Crystal, Space group, Functional, Average electron effective mass [m_0]
hafnium tin sulfide (HfSn2S6), C2/m, DFT (r2SCAN), 0.73